Relaxed structures from a DFT study of W on Si's site at the 90° Shockley partial in Si (Fd-3m)

They can include metastable forms and reference structures, such as a clean host or a free molecule. Learned potentials proposed many of the starting structures, and made any amorphous part.

The defect in the dipole's cell (Si575W, charge +1, net moment 1 μB), relaxed in r2SCAN:
576
Lattice="18.8433 -18.9121 -0.0004 21.0148 18.9121 -0.0003 0 0 15.3992" pbc="T T T"
Si 16.514 -15.378 0.033
Si 16.434 -13.015 0.014
Si 23.076 -12.997 0.035
Si 18.653 -12.221 0.019
Si 25.25 -12.162 0.038
Si 11.928 -9.862 0.013
Si 25.226 -9.828 0.001
Si 7.483 -6.646 0.041
Si 9.716 -5.787 0.035
Si 35.511 0.353 0.005
Si 35.307 2.725 0.023
Si 30.709 3.351 0.044
Si 30.707 5.78 0.032
Si 32.937 6.646 0.019
Si 26.253 9.077 0.009
Si 28.495 9.87 0.032
Si 15.18 12.159 0.03
Si 21.765 12.207 0.013
Si 17.35 12.994 0.011
Si 23.977 13.002 0.027
Si 17.25 15.348 0.039
Si 19.42 16.16 0.043
Si 20.993 -16.157 0.059
Si 9.707 -3.371 0.056
Si 31.799 -2.866 0.124
Si 5.076 -2.745 0.079
Si 37.835 -0.41 0.053
Si 2.459 0.397 0.104
Si 8.645 2.9 0.124
Si 4.328 3.563 0.079
Si 23.882 15.361 0.052
Si 4.726 -0.392 0.21
Si 31.255 -0.589 0.429
Si 9.097 0.622 0.519
Si 11.363 0.629 1.423
Si 29.074 -0.626 1.574
Si 15.746 -0.401 1.714
Si 13.158 -3.478 1.825
Si 15.459 -2.747 1.833
Si 22.387 -0.39 1.835
Si 18.009 0.384 1.796
Si 24.627 0.42 1.839
Si 18.28 2.732 1.839
Si 11.772 2.913 1.788
Si 13.986 3.599 1.815
Si 13.086 -13.025 1.946
Si 19.779 -13.001 1.949
Si 15.314 -12.219 1.939
Si 21.946 -9.851 1.921
Si 15.296 -9.847 1.914
Si 28.524 -9.795 1.885
Si 17.528 -9.063 1.912
Si 10.82 -9.03 1.943
Si 24.142 -9.044 1.922
Si 30.751 -6.785 1.896
Si 17.566 -6.7 1.88
Si 24.168 -6.701 1.895
Si 10.835 -6.623 1.948
Si 13.094 -5.859 1.874
Si 19.8 -5.909 1.884
Si 26.373 -5.933 1.884
Si 19.912 -3.55 1.855
Si 26.438 -3.598 1.869
Si 28.646 -2.907 1.865
Si 22.149 -2.742 1.865
Si 39.001 0.401 1.949
Si 24.953 2.765 1.877
Si 20.513 3.542 1.862
Si 27.244 3.53 1.907
Si 14.049 5.94 1.857
Si 20.629 5.899 1.883
Si 27.327 5.898 1.918
Si 16.26 6.691 1.873
Si 22.857 6.702 1.9
Si 9.683 6.801 1.87
Si 16.289 9.033 1.904
Si 22.902 9.065 1.918
Si 11.908 9.811 1.887
Si 18.485 9.841 1.906
Si 25.129 9.86 1.933
Si 18.458 12.194 1.925
Si 20.652 12.998 1.937
Si 17.68 -16.15 1.959
Si 19.879 -15.357 1.978
Si 21.978 -12.205 1.954
Si 32.932 -5.984 1.959
Si 6.325 -5.877 1.966
Si 32.885 -3.651 2.021
Si 6.256 -3.506 1.995
Si 35.013 -2.768 1.978
Si 8.477 -2.646 2.013
Si 1.401 -0.402 2.016
Si 34.602 -0.425 2.046
Si 31.949 2.654 2.005
Si 5.43 2.769 2.015
Si 34.171 3.515 1.958
Si 7.56 3.662 2.033
Si 7.504 5.994 1.97
Si 29.598 6.625 1.955
Si 29.615 9.034 1.95
Si 25.114 12.228 1.95
Si 20.553 15.354 1.956
Si 22.746 16.153 1.977
Si 5.801 0.422 2.164
Si 32.323 0.311 2.306
Si 8.084 -0.309 2.369
Si 12.374 -0.305 3.422
Si 28.092 0.327 3.575
Si 14.667 0.403 3.608
Si 12.033 -2.648 3.739
Si 19.093 -0.408 3.734
Si 25.792 -0.395 3.695
Si 14.991 2.748 3.732
Si 10.768 3.763 3.738
Si 18.645 -9.843 3.842
Si 14.177 -9.052 3.837
Si 20.861 -9.05 3.843
Si 27.428 -9.043 3.814
Si 14.207 -6.671 3.804
Si 20.897 -6.692 3.815
Si 27.441 -6.723 3.81
Si 29.659 -6.037 3.812
Si 16.463 -5.907 3.801
Si 23.113 -5.886 3.817
Si 29.68 -3.732 3.805
Si 16.566 -3.544 3.765
Si 23.224 -3.53 3.794
Si 18.832 -2.758 3.78
Si 25.448 -2.735 3.788
Si 21.349 0.403 3.771
Si 28.408 2.678 3.793
Si 21.603 2.756 3.787
Si 17.215 3.529 3.762
Si 23.858 3.553 3.804
Si 17.323 5.883 3.793
Si 23.966 5.916 3.823
Si 10.777 6.069 3.784
Si 19.538 6.686 3.805
Si 26.214 6.7 3.839
Si 12.994 6.75 3.789
Si 19.581 9.041 3.824
Si 13.003 9.074 3.818
Si 15.21 9.82 3.832
Si 21.791 9.848 3.842
Si 20.997 -16.152 3.914
Si 16.564 -15.345 3.889
Si 16.462 -12.987 3.867
Si 23.08 -12.992 3.887
Si 18.676 -12.202 3.871
Si 25.254 -12.156 3.89
Si 11.936 -9.85 3.866
Si 25.231 -9.822 3.851
Si 7.481 -6.647 3.885
Si 9.713 -5.786 3.884
Si 9.703 -3.369 3.906
Si 5.08 -2.742 3.928
Si 38.021 -0.397 3.901
Si 35.801 0.423 3.852
Si 35.372 2.765 3.881
Si 30.744 3.384 3.913
Si 4.333 3.568 3.931
Si 30.725 5.802 3.891
Si 32.957 6.663 3.874
Si 26.254 9.076 3.856
Si 28.497 9.867 3.87
Si 15.197 12.151 3.863
Si 21.769 12.208 3.859
Si 17.37 12.981 3.854
Si 23.979 13.004 3.876
Si 17.292 15.33 3.874
Si 23.887 15.362 3.9
Si 19.459 16.153 3.886
Si 31.822 -2.894 3.973
Si 2.482 0.404 3.958
Si 8.64 2.902 3.973
Si 4.739 -0.388 4.062
Si 31.419 -0.616 4.396
Si 9.082 0.622 4.369
Si 11.352 0.627 5.273
Si 29.188 -0.589 5.412
Si 15.745 -0.4 5.559
Si 18.008 0.388 5.639
Si 11.767 2.91 5.637
Si 28.528 -9.784 5.737
Si 17.573 -6.692 5.732
Si 24.187 -6.685 5.746
Si 13.094 -5.857 5.724
Si 19.809 -5.902 5.736
Si 26.395 -5.907 5.733
Si 26.48 -3.568 5.717
Si 13.157 -3.476 5.674
Si 19.927 -3.543 5.71
Si 28.695 -2.855 5.712
Si 15.458 -2.746 5.68
Si 22.17 -2.735 5.72
Si 22.474 -0.39 5.682
Si 24.764 0.402 5.666
Si 18.281 2.737 5.686
Si 24.98 2.756 5.717
Si 20.515 3.546 5.708
Si 27.268 3.501 5.713
Si 13.982 3.596 5.664
Si 14.048 5.936 5.707
Si 20.628 5.904 5.731
Si 16.259 6.687 5.721
Si 22.858 6.703 5.745
Si 9.685 6.809 5.722
Si 16.293 9.026 5.748
Si 11.906 9.839 5.745
Si 17.693 -16.144 5.826
Si 19.89 -15.349 5.838
Si 13.109 -13.008 5.8
Si 19.788 -12.993 5.805
Si 15.332 -12.205 5.792
Si 21.986 -12.196 5.808
Si 15.305 -9.836 5.767
Si 21.956 -9.841 5.774
Si 17.537 -9.055 5.764
Si 10.82 -9.023 5.793
Si 24.154 -9.03 5.773
Si 30.755 -6.747 5.754
Si 10.834 -6.619 5.798
Si 32.959 -6.009 5.797
Si 6.324 -5.878 5.814
Si 32.941 -3.687 5.849
Si 6.251 -3.507 5.847
Si 35.063 -2.778 5.796
Si 34.85 -0.404 5.787
Si 39.075 0.415 5.833
Si 34.212 3.535 5.817
Si 27.336 5.881 5.751
Si 7.507 5.999 5.822
Si 29.591 6.652 5.792
Si 22.901 9.066 5.766
Si 29.61 9.051 5.795
Si 18.492 9.825 5.751
Si 25.129 9.859 5.781
Si 18.475 12.172 5.764
Si 25.112 12.228 5.802
Si 20.662 12.992 5.787
Si 20.573 15.347 5.806
Si 22.76 16.153 5.83
Si 8.472 -2.645 5.866
Si 1.449 -0.398 5.886
Si 32.004 2.676 5.864
Si 5.431 2.772 5.869
Si 7.561 3.665 5.886
Si 5.792 0.423 6.028
Si 32.654 0.375 6.093
Si 8.077 -0.309 6.226
Si 12.371 -0.305 7.27
Si 14.665 0.403 7.454
Si 28.25 0.372 7.453
Si 16.563 -3.544 7.612
Si 23.248 -3.523 7.65
Si 18.827 -2.756 7.623
Si 25.489 -2.726 7.646
Si 12.031 -2.648 7.589
Si 19.1 -0.406 7.566
Si 25.892 -0.393 7.584
Si 21.362 0.403 7.589
Si 14.991 2.746 7.58
Si 28.411 2.727 7.64
Si 21.609 2.756 7.627
Si 17.215 3.532 7.611
Si 23.866 3.55 7.639
Si 10.768 3.761 7.588
Si 17.323 5.887 7.645
Si 10.777 6.067 7.633
Si 12.994 6.748 7.637
Si 16.454 -12.999 7.724
Si 23.088 -12.983 7.74
Si 18.671 -12.207 7.726
Si 25.262 -12.141 7.741
Si 11.936 -9.846 7.716
Si 18.644 -9.846 7.694
Si 25.247 -9.801 7.701
Si 14.175 -9.052 7.687
Si 20.862 -9.049 7.695
Si 27.447 -9.008 7.664
Si 14.206 -6.67 7.654
Si 20.902 -6.69 7.665
Si 27.477 -6.674 7.661
Si 7.479 -6.645 7.736
Si 16.462 -5.907 7.65
Si 23.122 -5.88 7.667
Si 29.691 -5.932 7.673
Si 9.712 -5.785 7.735
Si 29.756 -3.587 7.676
Si 35.852 0.387 7.721
Si 30.716 3.436 7.728
Si 30.716 5.838 7.72
Si 23.968 5.914 7.665
Si 19.538 6.69 7.657
Si 26.219 6.688 7.676
Si 32.952 6.668 7.718
Si 19.579 9.046 7.682
Si 13.004 9.072 7.662
Si 26.256 9.068 7.7
Si 15.216 9.804 7.68
Si 21.791 9.848 7.694
Si 28.494 9.871 7.72
Si 15.209 12.127 7.709
Si 21.766 12.206 7.717
Si 17.387 12.947 7.69
Si 23.977 13.003 7.731
Si 17.321 15.284 7.69
Si 19.473 16.142 7.734
Si 21.003 -16.15 7.773
Si 16.548 -15.359 7.754
Si 9.701 -3.369 7.757
Si 31.964 -2.881 7.807
Si 5.075 -2.744 7.786
Si 38.061 -0.406 7.765
Si 2.472 0.402 7.849
Si 35.356 2.725 7.752
Si 8.641 2.901 7.824
Si 4.338 3.573 7.786
Si 23.881 15.362 7.761
Si 4.732 -0.39 7.934
Si 32.47 -0.625 8.219
Si 9.084 0.621 8.221
Si 11.355 0.627 9.123
Si 34.616 -0.603 9.428
Si 15.747 -0.4 9.402
Si 13.156 -3.476 9.522
Si 15.457 -2.746 9.528
Si 22.447 -0.39 9.509
Si 18.011 0.388 9.476
Si 24.725 0.407 9.492
Si 18.283 2.737 9.532
Si 11.77 2.91 9.486
Si 13.985 3.594 9.512
Si 13.044 -13.08 9.644
Si 15.283 -12.253 9.64
Si 15.28 -9.87 9.616
Si 21.956 -9.842 9.624
Si 28.525 -9.791 9.582
Si 17.516 -9.077 9.613
Si 10.817 -9.024 9.642
Si 24.156 -9.025 9.622
Si 30.754 -6.76 9.585
Si 17.561 -6.708 9.58
Si 24.189 -6.678 9.597
Si 10.833 -6.619 9.648
Si 13.092 -5.857 9.573
Si 19.797 -5.912 9.582
Si 26.403 -5.897 9.587
Si 19.913 -3.551 9.552
Si 26.486 -3.554 9.599
Si 35.095 -2.891 9.624
Si 28.711 -2.801 9.605
Si 22.154 -2.738 9.558
Si 28.965 -0.46 9.555
Si 24.967 2.759 9.563
Si 20.518 3.545 9.551
Si 27.254 3.509 9.574
Si 14.05 5.934 9.553
Si 20.63 5.903 9.579
Si 27.33 5.887 9.601
Si 16.26 6.69 9.575
Si 22.86 6.701 9.591
Si 29.586 6.654 9.644
Si 9.684 6.803 9.569
Si 16.291 9.031 9.609
Si 22.901 9.064 9.616
Si 29.607 9.052 9.644
Si 11.901 9.826 9.588
Si 18.488 9.836 9.611
Si 25.131 9.854 9.628
Si 18.461 12.186 9.636
Si 20.654 12.991 9.646
Si 17.683 -16.159 9.682
Si 19.882 -15.356 9.691
Si 19.782 -13 9.656
Si 21.983 -12.198 9.659
Si 32.965 -6.071 9.654
Si 6.324 -5.881 9.668
Si 32.959 -3.769 9.701
Si 6.252 -3.509 9.701
Si 8.473 -2.646 9.717
Si 39.001 0.393 9.743
Si 31.781 2.679 9.729
Si 5.434 2.77 9.722
Si 34.094 3.428 9.66
Si 7.563 3.664 9.737
Si 7.507 5.997 9.671
Si 25.113 12.224 9.652
Si 20.551 15.345 9.673
Si 22.742 16.15 9.693
Si 1.403 -0.405 9.774
Si 5.8 0.422 9.885
Si 31.408 0.334 10.003
Si 8.083 -0.31 10.08
Si 12.377 -0.305 11.118
Si 14.672 0.402 11.302
Si 12.034 -2.648 11.438
Si 19.086 -0.408 11.407
Si 21.341 0.405 11.426
Si 27.901 0.399 11.448
Si 14.994 2.747 11.429
Si 10.771 3.76 11.437
Si 18.627 -9.867 11.541
Si 14.166 -9.061 11.536
Si 20.846 -9.065 11.542
Si 27.443 -9.029 11.513
Si 14.202 -6.677 11.502
Si 20.884 -6.706 11.512
Si 27.457 -6.697 11.512
Si 29.682 -6.006 11.517
Si 16.457 -5.912 11.498
Si 23.1 -5.898 11.516
Si 29.762 -3.662 11.545
Si 16.559 -3.547 11.459
Si 23.197 -3.545 11.494
Si 18.822 -2.759 11.469
Si 25.416 -2.748 11.5
Si 25.668 -0.406 11.473
Si 35.415 0.297 11.529
Si 28.333 2.733 11.537
Si 21.601 2.756 11.475
Si 17.218 3.53 11.459
Si 23.857 3.554 11.488
Si 17.325 5.885 11.496
Si 23.966 5.916 11.515
Si 10.778 6.065 11.481
Si 12.996 6.741 11.482
Si 19.539 6.689 11.507
Si 26.215 6.693 11.529
Si 19.578 9.046 11.535
Si 13.005 9.063 11.505
Si 15.211 9.805 11.547
Si 21.79 9.846 11.545
Si 21.001 -16.154 11.622
Si 16.494 -15.399 11.585
Si 16.42 -13.032 11.567
Si 23.085 -12.987 11.589
Si 18.643 -12.231 11.571
Si 25.26 -12.148 11.59
Si 11.928 -9.859 11.563
Si 25.24 -9.809 11.551
Si 7.481 -6.649 11.588
Si 9.713 -5.787 11.585
Si 9.704 -3.37 11.606
Si 31.979 -2.847 11.604
Si 5.074 -2.747 11.637
Si 37.786 -0.428 11.593
Si 35.28 2.682 11.576
Si 30.646 3.461 11.639
Si 4.336 3.57 11.635
Si 30.681 5.849 11.595
Si 32.93 6.65 11.571
Si 26.255 9.071 11.551
Si 28.495 9.866 11.575
Si 15.192 12.131 11.595
Si 21.764 12.206 11.57
Si 17.36 12.967 11.569
Si 23.976 12.998 11.581
Si 17.269 15.312 11.608
Si 23.879 15.357 11.612
Si 19.426 16.151 11.595
W 30.283 -1.035 11.655
Si 2.474 0.4 11.701
Si 8.645 2.899 11.673
Si 4.734 -0.393 11.786
Si 9.094 0.62 12.07
Si 11.363 0.628 12.972
Si 15.749 -0.4 13.253
Si 18.012 0.386 13.328
Si 11.773 2.911 13.336
Si 28.523 -9.797 13.434
Si 30.749 -6.783 13.447
Si 17.556 -6.712 13.429
Si 24.174 -6.692 13.444
Si 13.093 -5.859 13.422
Si 19.79 -5.917 13.432
Si 26.387 -5.918 13.436
Si 19.898 -3.556 13.403
Si 26.46 -3.576 13.41
Si 13.158 -3.477 13.372
Si 15.459 -2.746 13.378
Si 22.132 -2.745 13.413
Si 22.363 -0.391 13.374
Si 24.594 0.426 13.374
Si 18.283 2.735 13.383
Si 24.933 2.769 13.428
Si 20.517 3.543 13.403
Si 13.988 3.594 13.362
Si 14.051 5.934 13.403
Si 20.63 5.901 13.43
Si 16.262 6.686 13.428
Si 22.86 6.7 13.444
Si 9.685 6.799 13.418
Si 11.904 9.809 13.427
Si 17.656 -16.166 13.512
Si 19.862 -15.366 13.53
Si 13.047 -13.078 13.491
Si 19.77 -13.009 13.499
Si 15.281 -12.253 13.487
Si 21.972 -12.208 13.504
Si 15.279 -9.872 13.463
Si 21.946 -9.852 13.47
Si 17.513 -9.079 13.461
Si 10.816 -9.029 13.492
Si 24.146 -9.038 13.471
Si 10.835 -6.623 13.497
Si 32.928 -5.997 13.512
Si 6.327 -5.883 13.517
Si 6.256 -3.512 13.548
Si 28.684 -2.849 13.475
Si 34.988 -2.769 13.516
Si 28.856 -0.479 13.474
Si 34.313 -0.479 13.504
Si 31.822 0.109 13.495
Si 38.906 0.379 13.521
Si 31.842 2.547 13.505
Si 34.089 3.438 13.499
Si 27.215 3.537 13.455
Si 27.315 5.905 13.467
Si 7.506 5.994 13.52
Si 29.577 6.656 13.52
Si 16.291 9.026 13.466
Si 22.902 9.062 13.467
Si 29.605 9.053 13.508
Si 18.486 9.836 13.464
Si 25.131 9.854 13.48
Si 18.455 12.188 13.492
Si 25.115 12.223 13.502
Si 20.645 12.999 13.494
Si 20.54 15.356 13.52
Si 22.734 16.152 13.535
Si 32.871 -3.67 13.58
Si 8.477 -2.648 13.566
Si 1.345 -0.409 13.58
Si 5.437 2.769 13.568
Si 7.565 3.662 13.585
Si 5.812 0.423 13.727
Si 8.091 -0.311 13.927
Si 12.381 -0.305 14.97
Si 14.676 0.403 15.156
Si 16.457 -5.912 15.349
Si 16.557 -3.548 15.312
Si 23.205 -3.544 15.337
Si 18.819 -2.761 15.326
Si 25.429 -2.752 15.338
Si 12.037 -2.648 15.288
Si 19.07 -0.409 15.274
Si 25.622 -0.398 15.29
Si 21.314 0.407 15.306
Si 27.837 0.421 15.326
Si 14.994 2.748 15.282
Si 21.593 2.756 15.335
Si 17.219 3.526 15.312
Si 10.771 3.761 15.287
Si 17.326 5.88 15.347
Si 10.778 6.066 15.332
Si 12.996 6.744 15.332
Si 18.631 -9.859 15.389
Si 14.168 -9.062 15.385
Si 20.849 -9.062 15.391
Si 27.423 -9.052 15.362
Si 14.202 -6.678 15.352
Si 20.884 -6.704 15.361
Si 27.432 -6.733 15.362
Si 29.651 -6.061 15.364
Si 23.1 -5.898 15.365
Si 29.684 -3.759 15.381
Si 28.348 2.734 15.377
Si 23.845 3.56 15.356
Si 23.961 5.921 15.373
Si 19.54 6.686 15.358
Si 26.209 6.702 15.394
Si 19.58 9.043 15.383
Si 13.004 9.066 15.358
Si 15.205 9.825 15.388
Si 21.791 9.847 15.393
